Simulation summary

- Ga4Al4P5As3 (P3m1): r2SCAN enthalpy of formation -0.58 eV/atom
- Ti3NbC2N2 (R3m), -1.5% strain applied along the [11-20] axis: BEEF-vdW calculated band gap 0.00 eV